According to r2SCAN with half a core hole, an O atom (neighbours Ga at 1.88 Å (which has 5 O), Zn at 1.93 Å (4 O), In at 2.11 Å (6 O)) in amorphous multicomponent oxide with In, Ga and Zn cations in a mole ratio of 4:2:3 (pristine structure from quench run 3, 1 eV line broadening, absolute energy scale set by the measured peak of ZnO) (remark: such values missed their lab check; a learned potential made the glass) has an onset of the O K-edge absorption (where the cross-section reaches 0.25 Mb) of 531.41 eV, a centroid of the O K-edge absorption (over 528 to 548 eV) of 538.98 eV, a peak energy of the O K-edge absorption (1st of 3 peaks) of 533.4 eV, a peak energy of the O K-edge absorption (2nd of 3 peaks) of 539.7 eV and a peak energy of the O K-edge absorption (3rd of 3 peaks) of 542.9 eV.
At the r2SCAN with half a core hole level, an O atom (of a hydroxyl; neighbours In at 2.20 Å (which has 6 O), In at 2.27 Å (6 O), In at 2.37 Å (5 O); H at 0.977 Å; 0.98 Å from the defect) at interstitial H (charge +1; as a hydroxyl; nearest metals In at 2.5 Å, In at 2.7 Å, In at 2.7 Å, In at 2.9 Å and In at 3.2 Å) in amorphous In-Ga oxide (In:Ga = 3:1) (1 eV broadening, energy scale calibrated to ZnO's measured peak) (remark: such values missed their lab check; a learned potential made the glass) shows an onset of the O K-edge absorption (where the cross-section reaches 0.25 Mb) of 533.36 eV, a centroid of the O K-edge absorption (over 528 to 548 eV) of 539.78 eV, a peak energy of the O K-edge absorption (1st of 3 peaks) of 538.2 eV, a peak energy of the O K-edge absorption (2nd of 3 peaks) of 540.6 eV and a peak energy of the O K-edge absorption (3rd of 3 peaks) of 545.9 eV.
According to LAK with a full core hole on r2SCAN geometries, an O atom (neighbours Ga at 1.84 Å (which has 4 O), Zn at 1.98 Å (4 O), In at 2.17 Å (5 O), Ga at 2.27 Å (5 O)) in amorphous InGaZnO4 of low density (5.53 g/cm³) (defect-free, quenched sample 1, 1 eV broadening, energy scale calibrated to ZnO's measured peak) (remark: such values missed their lab check; a learned potential made the glass) has an onset of the O K-edge absorption (where the cross-section reaches 0.25 Mb) of 532.14 eV, a centroid of the O K-edge absorption (over 528 to 548 eV) of 538.96 eV, a peak energy of the O K-edge absorption (1st of 3 peaks) of 533.6 eV, a peak energy of the O K-edge absorption (2nd of 3 peaks) of 538.9 eV and a peak energy of the O K-edge absorption (3rd of 3 peaks) of 542.7 eV.
According to r2SCAN with half a core hole, an O atom (neighbours In at 2.06 Å (which has 5 O), In at 2.14 Å (5 O), In at 2.19 Å (6 O); 3.16 Å from the defect) at an O vacancy (charge 0; the missing O was bonded to 3 In and 1 Zn; nearest metals In at 2.0 Å, In at 2.4 Å, Zn at 2.6 Å, In at 2.8 Å and Zn at 3.4 Å) in amorphous In-Zn oxide (In:Zn = 1:1) (1 eV broadening, energy scale calibrated to ZnO's measured peak) (remark: such values missed their lab check; a learned potential made the glass) has an onset of the O K-edge absorption (where the cross-section reaches 0.25 Mb) of 530.58 eV, a centroid of the O K-edge absorption (over 528 to 548 eV) of 538.02 eV, a peak energy of the O K-edge absorption (1st of 2 peaks) of 533.9 eV and a peak energy of the O K-edge absorption (2nd of 2 peaks) of 537.8 eV.
According to r2SCAN with half a core hole, an O atom (neighbours Ga at 1.86 Å (which has 5 O), Ga at 1.87 Å (4 O), In at 2.18 Å (5 O)) in amorphous In-Ga-Zn oxide (In:Ga:Zn = 1:3:2) (defect-free, quenched sample 3, 1 eV broadening, energy scale calibrated to ZnO's measured peak) (remark: such values missed their lab check; a learned potential made the glass) has an onset of the O K-edge absorption (where the cross-section reaches 0.25 Mb) of 531.84 eV, a centroid of the O K-edge absorption (over 528 to 548 eV) of 539.01 eV, a peak energy of the O K-edge absorption (1st of 4 peaks) of 535.8 eV, a peak energy of the O K-edge absorption (2nd of 4 peaks) of 538.4 eV, a peak energy of the O K-edge absorption (3rd of 4 peaks) of 541.5 eV and a peak energy of the O K-edge absorption (4th of 4 peaks) of 546.7 eV.
At the LAK with a full core hole on r2SCAN geometries level, an O atom (of a hydroxyl; neighbours Zn at 2.03 Å (which has 4 O), Zn at 2.08 Å (4 O), In at 2.28 Å (6 O); H at 0.996 Å; 1.0 Å from the defect) at interstitial H (charge +1; as a hydroxyl; nearest metals Zn at 2.3 Å, Zn at 2.6 Å, In at 2.6 Å, In at 2.6 Å and Ga at 2.8 Å) in amorphous multicomponent oxide with In, Ga and Zn cations in a mole ratio of 5:1:3 (spectral broadening 1 eV, measured ZnO peak used as the energy calibration standard) (remark: such values missed their lab check; a learned potential made the glass) shows an onset of the O K-edge absorption (where the cross-section reaches 0.25 Mb) of 533.82 eV, a centroid of the O K-edge absorption (over 528 to 548 eV) of 539.28 eV and a peak energy of the O K-edge absorption (the only peak) of 538.7 eV.
At the r2SCAN with half a core hole level, an O atom (of a hydroxyl; neighbours In at 2.17 Å (which has 5 O), In at 2.34 Å (6 O), In at 2.59 Å (7 O); H at 0.980 Å; 0.98 Å from the defect) at interstitial H (charge +1; as a hydroxyl; nearest metals In at 2.7 Å, In at 2.7 Å, In at 2.9 Å, Ga at 2.9 Å and In at 3.0 Å) in amorphous In-Ga oxide (In:Ga = 1:1) (1 eV broadening, energy scale calibrated to ZnO's measured peak) (remark: such values missed their lab check; a learned potential made the glass) shows an onset of the O K-edge absorption (where the cross-section reaches 0.25 Mb) of 533.00 eV, a centroid of the O K-edge absorption (over 528 to 548 eV) of 539.73 eV, a peak energy of the O K-edge absorption (1st of 2 peaks) of 537.4 eV and a peak energy of the O K-edge absorption (2nd of 2 peaks) of 540.0 eV.
According to r2SCAN with half a core hole, an O atom (of a hydroxyl; neighbours Zn at 2.03 Å (which has 4 O), Zn at 2.04 Å (4 O), Zn at 2.09 Å (4 O); H at 1.003 Å; 1.0 Å from the defect) at interstitial H (charge +1; as a hydroxyl; nearest metals Zn at 2.3 Å, Zn at 2.4 Å, Zn at 2.4 Å, Zn at 2.6 Å and Zn at 2.6 Å) in amorphous In-Zn oxide (In:Zn = 1:3) (1 eV broadening, energy scale calibrated to ZnO's measured peak) (remark: such values missed their lab check; a learned potential made the glass) has an onset of the O K-edge absorption (where the cross-section reaches 0.25 Mb) of 533.63 eV, a centroid of the O K-edge absorption (over 528 to 548 eV) of 540.16 eV and a peak energy of the O K-edge absorption (the only peak) of 540.6 eV.
According to LAK with a full core hole on r2SCAN geometries, an O atom (neighbours Ga at 1.89 Å (which has 4 O), In at 2.11 Å (6 O), Zn at 2.14 Å (4 O), In at 2.25 Å (6 O); 3.95 Å from the defect) at an O vacancy (charge +2; the missing O was bonded to 2 In, 1 Ga and 1 Zn; nearest metals Zn at 2.2 Å, Ga at 2.4 Å, In at 2.4 Å, In at 2.6 Å and Zn at 3.5 Å) in amorphous In-Ga-Zn oxide (In:Ga:Zn = 2:1:1) (1 eV broadening, energy scale calibrated to ZnO's measured peak) (remark: such values missed their lab check; a learned potential made the glass) has an onset of the O K-edge absorption (where the cross-section reaches 0.25 Mb) of 532.05 eV, a centroid of the O K-edge absorption (over 528 to 548 eV) of 538.39 eV, a peak energy of the O K-edge absorption (1st of 4 peaks) of 533.9 eV, a peak energy of the O K-edge absorption (2nd of 4 peaks) of 535.5 eV, a peak energy of the O K-edge absorption (3rd of 4 peaks) of 537.8 eV and a peak energy of the O K-edge absorption (4th of 4 peaks) of 542.3 eV.
According to r2SCAN with half a core hole, an O atom (neighbours Zn at 1.93 Å (which has 5 O), Zn at 1.95 Å (4 O), Zn at 1.97 Å (4 O)) in amorphous In-Ga-Zn oxide (In:Ga:Zn = 2:1:2) (defect-free, quenched sample 4, 1 eV broadening, energy scale calibrated to ZnO's measured peak) (remark: such values missed their lab check; a learned potential made the glass) has an onset of the O K-edge absorption (where the cross-section reaches 0.25 Mb) of 531.54 eV, a centroid of the O K-edge absorption (over 528 to 548 eV) of 538.08 eV, a peak energy of the O K-edge absorption (1st of 2 peaks) of 535.0 eV and a peak energy of the O K-edge absorption (2nd of 2 peaks) of 544.6 eV.
At the r2SCAN with half a core hole level, an O atom (neighbours Zn at 1.91 Å (which has 4 O), In at 2.03 Å (4 O), In at 2.12 Å (5 O)) in amorphous In-Ga-Zn oxide (In:Ga:Zn = 3:1:2) (defect-free, quenched sample 3, 1 eV broadening, energy scale calibrated to ZnO's measured peak) (remark: such values missed their lab check; a learned potential made the glass) shows an onset of the O K-edge absorption (where the cross-section reaches 0.25 Mb) of 531.37 eV, a centroid of the O K-edge absorption (over 528 to 548 eV) of 538.49 eV, a peak energy of the O K-edge absorption (1st of 3 peaks) of 533.7 eV, a peak energy of the O K-edge absorption (2nd of 3 peaks) of 536.1 eV and a peak energy of the O K-edge absorption (3rd of 3 peaks) of 542.9 eV.
At the r2SCAN with a full core hole level, an O atom (neighbours Ga at 1.86 Å (which has 5 O), Ga at 1.88 Å (4 O), Ga at 1.90 Å (5 O)) in Ga2O3 in the amorphous phase (defect-free melt-quenched model 4, after rearrangement to a lower-energy configuration, 1 eV broadening, energies calibrated against the measured peak of ZnO) (remark: such values missed their lab check; a learned potential made the glass) shows an onset of the O K-edge absorption (where the cross-section reaches 0.25 Mb) of 533.07 eV, a centroid of the O K-edge absorption (over 528 to 548 eV) of 539.16 eV, a peak energy of the O K-edge absorption (1st of 3 peaks) of 534.5 eV, a peak energy of the O K-edge absorption (2nd of 3 peaks) of 537.1 eV and a peak energy of the O K-edge absorption (3rd of 3 peaks) of 541.7 eV.